{"compound": "a regular Ge-Ge bond near the interface of GeO2 on Ge(001) (model 2)", "system": "0.0 Å into the Ge from interface 1, total charge 0, reaction: Ge-Ge + H2 → Ge-H + H-Ge", "method": "r²SCAN + transition-state theory with a kT/h prefactor", "remark": "one path at one site in one model; not checked against measurements", "log10 of the zero-point-corrected forward rate per second (at 125 °C)": -13.4, "log10 of the zero-point-corrected forward rate per second (at 400 °C)": -2.4, "log10 of the zero-point-corrected reverse rate per second (at 125 °C)": -6.3, "log10 of the zero-point-corrected reverse rate per second (at 400 °C)": 1.8}
{"compound": "NH₃ adsorbed on C₂H₅-precovered Ru(0001) with 3.9 C₂H₅ per nm²", "system": "surface cell area 1.02 nm²", "method": "optB88-vdW//rev-vdW-DF2", "remark": "the same calculation in rev-vdW-DF2 missed its lab check on clean surfaces", "adsorption energy (negative if bound) [eV]": -0.77, "change in adsorption energy from the clean surface (positive if weaker) [eV]": 0.39}
{"compound": "attack by OH⁻(aq) on the SiON model cluster Si(OH)₃-OSi(NH₂)₃ with rupture of the Si–O bond", "system": "microsolvated by 3 extra waters, 1 mol/L etchant, associative route", "method": "ωB97M-V/SMD//B3LYP-D4", "remark": "this method missed its lab check", "electronic energy of the reactant complex relative to the separated reactants [kJ/mol]": -96.7, "electronic energy of the first transition state relative to the separated reactants (Si-O forms) [kJ/mol]": -35.2, "electronic energy of the intermediate relative to the separated reactants (adduct) [kJ/mol]": -74.9, "electronic energy of the second transition state relative to the separated reactants (Si-O breaks) [kJ/mol]": -57.3, "electronic energy of the product complex relative to the separated reactants [kJ/mol]": -91.2}
{"compound": "α-cristobalite SiO₂(101) slab with single (Q3) silanols at a coverage of 4.9 nm⁻²", "system": "O atom (in GeH3O3; bonded to 2 O) of the adsorbed product of the step O-GeH3* + O3 → O-GeH2(OOOH)* (earlier: Ge2H6 binds at O-H and loses GeH3 as GeH4; GeH3 = germyl), coverage 0.61 × 10¹⁴ cm⁻²", "method": "r²SCAN ΔSCF on r²SCAN+rVV10 geometries", "remark": "its lab check passed, but had no case like this; the product may have lower forms", "initial-state part of the O 1s shift (relative to the substrate's own line) [eV]": 3.09}
{"compound": "diamond (carbon)", "system": "substitutional Pt impurity (Pt_C), q = +1, S = 1/2, approximately C_3v symmetry", "method": "PBEsol on HSE06 geometries", "net spin on all the C atoms [electrons]": 0.77, "net spin on all the Pt atoms [electrons]": 0.23}
{"compound": "gas-phase adduct of CuI with SiHCl₃ preceding the silylation step that forms Cu(SiCl₃) and HI", "system": "multiplicity: singlet", "method": "ωB97X-D3(BJ)", "entropy at 298 K and 1 bar relative to the separated reactants [J/(mol K)]": -131.6, "Cu-Cl distance (additional bond between the two reactants) [Å]": 2.25, "Cu-Cl Mayer bond order (additional bond between the two reactants)": 0.46, "total Hirshfeld charge on the first reactant's atoms [e]": -0.18}
{"compound": "a-InZnO (In:Zn = 1:5)", "system": "O atom (bonded to 4 Zn; 2.33 Å from the defect) at an O vacancy holding one H (charge +1; as H on metal; the missing O was bonded to 1 In and 3 Zn; nearest metals Zn at 2.1 Å, Zn at 2.2 Å, Zn at 2.4 Å, In at 2.4 Å and Zn at 3.1 Å)", "method": "r2SCAN meta-GGA", "remark": "such values missed their lab check; a learned potential made the glass", "quadrupole coupling C_Q of ¹⁷O [MHz]": -2.31, "field-gradient asymmetry η": 0.62}
{"compound": "carbon on the oxygen site with added hydrogen near the interface of a-HfO₂ on a-InGaZnO₄", "system": "at a depth of 1.0 Å in amorphous InGaZnO₄ from interface 2", "method": "HSE06 hybrid DFT", "remark": "one site in one model; the passivant doesn't stay bonded at the defect; this method missed its lab check", "isotropic C-13 hyperfine coupling of the atom with the most spin (charge state +6) [MHz]": 455.9}
{"compound": "the aqueous cleavage of the Si-N bond of Si(CH3)2(NH2)-NHSiH3 (a cluster model of SiCN) by HO2⁻ (keeping its O-O bond)", "system": "3 further explicit waters, etchant at 1 mol/L, associative path", "method": "ωB97M-V/SMD//B3LYP-D4", "remark": "this method missed its lab check", "electronic energy of the reactant complex relative to the separated reactants [kJ/mol]": -42.7, "electronic energy of the first transition state relative to the separated reactants (Si-O forms) [kJ/mol]": -9.5, "electronic energy of the intermediate relative to the separated reactants (adduct) [kJ/mol]": -22.1, "electronic energy of the second transition state relative to the separated reactants (Si-N breaks and H transfer) [kJ/mol]": 11.3, "electronic energy of the product complex relative to the separated reactants [kJ/mol]": -61.9}
{"compound": "initially bare Ir(100), after adsorbing 6.8 I per nm²", "system": "removal of one surface atom as IrI3(g), 1.18 nm² cell", "method": "r²SCAN+rVV10", "remark": "not checked against measurements; an upper bound", "removal energy (at the easiest site found, with any ligands taken from the surface) [eV]": 7.84}
{"compound": "polar orthorhombic (Pca21) HfO₂ with Ba on 6.25% of the cation sites and compensating vacancies on 3.12% of the O sites", "system": "film orientation (111), biaxial strain -2%, alloy model: one Hf₃₀Ba₂O₆₂ SQS, domain state: single, tensor axes: 1 = long axis, 3 = P direction from the fluorite reference", "method": "DFT-LDA", "remark": "not checked against measurements", "piezoelectric constant d33,f of a clamped film (along its normal) [pm/V]": -5.77}
{"compound": "one Br atom on free-standing pristine monolayer 1H-MoS2", "system": "where it lands", "method": "r²SCAN+rVV10", "calculated gap between the filled and empty levels at Γ (in a periodic sheet of 81 atoms) [eV]": 0.83}
{"compound": "gallium arsenide", "system": "interstitial H neighboring Se substituting for As (Hᵢ–Se_As), overall spin moment 0 μB when the defect charge is +2, 1 μB when it is +1, metastable arrangement when it is +1", "method": "r2SCAN meta-GGA", "remark": "one charge is never the lowest (negative U); the pair isn't bound at some charges; from an extrapolated curve; such barriers missed their lab check, and real ones can be far lower", "classical capture barrier from the configuration-coordinate curves (electron capture at charge +2) [eV]": 0.00, "Marcus capture barrier (electron capture at charge +2) [eV]": 0.00, "Marcus capture barrier (hole capture at charge +1) [eV]": 0.14}
{"compound": "gaseous IrF3Cl", "system": "name: chlorotrifluoroiridium", "method": "G0W0@ωB97X-D3(BJ)//ωB97X-D3(BJ)", "remark": "not checked against measurements", "binding energy of occupied level 25 (counted from the highest, with levels of like energy grouped) [eV]": 37.1}
{"compound": "gaseous VO(OMe)3", "system": "name: trimethoxooxovanadium", "method": "binary-encounter-Bethe (BEB) theory on G0W0 levels//ωB97X-D3(BJ)", "remark": "not checked against measurements", "total electron-impact ionization cross section at 12 eV [Å²]": 0.389, "total electron-impact ionization cross section at 15 eV [Å²]": 1.99, "total electron-impact ionization cross section at 20 eV [Å²]": 5.95, "total electron-impact ionization cross section at 30 eV [Å²]": 12.0, "total electron-impact ionization cross section at 50 eV [Å²]": 17.6, "total electron-impact ionization cross section at 70 eV [Å²]": 19.3}
{"compound": "W-doped tetragonal PbTiO₃ (W on the Ti site at a head-to-tail 90° (101) domain wall)", "system": "charge state +2, defect at fractional coordinates (0.5, 0.5, 0.5) of the nonpolar parent cell, one defect per 89 Å² of domain wall", "method": "PBEsol on r²SCAN+rVV10 geometries", "remark": "not checked against measurements; the periodic cell distorts the wall's potential step; uncorrected for its images' field, which can attract the wall; a lower bound", "highest overall climb for the wall to pass the defect (easier direction) [eV]": 0.152, "highest overall climb for the wall to pass the defect (harder direction) [eV]": 0.238}
{"compound": "Os", "space_group": "P63/mmc", "system": "N migration by the interstitial mechanism, in the fastest direction, along [001], under 1 bar each of NH3 and H2, as if the solution stayed dilute and no compound formed", "method": "PBEsol + harmonic transition-state theory on rescaled r²SCAN geometries and vibrations", "remark": "the same calculation in r2SCAN missed its lab check on diffusivities; reaching this path from the most stable site may cost more", "log10 of the permeability in atoms/(m s) (100 °C)": -45.9, "log10 of the permeability in atoms/(m s) (400 °C)": -14.9, "log10 of the permeability in atoms/(m s) (800 °C)": -0.4}
{"compound": "the gas-phase dissociative electron attachment e⁻ + TiEt4 → TiEt3⁻ (rearranged) + C2H5", "method": "B2GP-PLYP-D3(BJ)//ωB97X-D3(BJ)", "remark": "not checked against measurements; a ground state's spin is unsure", "thermochemical threshold energy at 0 K [eV]": 2.33}
{"compound": "β-Si₃N₄(0001) with surface densities of 6.0 nm⁻² for OH and 6.0 nm⁻² for NH", "system": "band of the rock of CH3 bonded to N (mixed with the antisymmetric deformation of CH3 bonded to N; the highest in wavenumber of 3 such; 3 modes per cell) at the reacting site after the step O-H* + Hf(NMe2)4 → O-Hf(NMe2)3* + HNMe2, cell area 1.5 nm²", "method": "r²SCAN+rVV10", "remark": "not checked against measurements; the product may have lower forms", "infrared intensity (per cell, field normal to the surface) [km/mol]": 12}
{"compound": "As-site-doped AlAs (F-43m) with 6.8×10²⁰ C atoms per cm³ (3.12% of that sublattice)", "system": "periodically doped with neutral impurities, r2SCAN cell parameters from before doping, excluding SOC", "method": "LAK on r²SCAN geometries", "remark": "not checked against measurements", "band velocity relative to the undoped band's (corrected for the array's band folding, at the Fermi surface)": 0.98, "spectral weight kept by the unfolded band (at the Fermi surface) [%]": 93, "share of the band on C (at the Fermi surface) [%]": 1.1, "share of the band on the replaced atom before doping (at the Fermi surface) [%]": 2.6}
{"compound": "ScAl intermetallic", "space_group": "Pm-3m, #221", "system": "Cr diffusing by the vacancy mechanism, substitutional on the Al site, paired with V_Al", "method": "optB86b-vdW on r²SCAN geometries", "magnetic moment of Cr (at the transition state) [μB]": 2.07}
{"compound": "reaction Ni(CH2CHCH2)(Cp)* → Ni(cyclo[CCHCHCHCH])(CH2CHCH2)* + H* on Ni/Si-terminated NiSi(111) precovered with 3.5 CH3 per nm²", "system": "surface cell area 1.16 nm²", "method": "optB88-vdW//rev-vdW-DF2", "remark": "the same calculation in rev-vdW-DF2 missed its lab check on clean surfaces' barriers; the barrier may be far too high, as the path may not begin at the reactant's lowest pose; the layer rearranges into a higher form than its reference, and a lower one may exist", "energy of the transition state relative to the gas-phase reactant [eV]": -0.06}
{"compound": "gaseous PbF", "system": "name: lead monofluoride", "method": "binary-encounter-Bethe (BEB) theory on G0W0 levels//ωB97X-D3(BJ)", "remark": "not checked against measurements; too low, as an outer core shell is left out", "electron energy at the peak of the ionization cross section [eV]": 65}
{"compound": "monolayer PtSe2 on a polar monolayer of α-In2Se3-type In2Te3", "system": "2×2 on √3×√3 cells, rotated by 30°, the polar layer strained to fit, the polar layer's dipole away from PtSe2, which lies on its sixfold side", "method": "r²SCAN+rVV10", "remark": "not checked against measurements", "interlayer binding energy [meV/Å²]": 14.25, "interlayer spacing between the facing atomic planes [Å]": 3.500, "electrostatic potential step (vacuum above minus below) [V]": -1.103, "electron transfer from the polar layer to PtSe2 [×10¹² cm⁻²]": 2.90}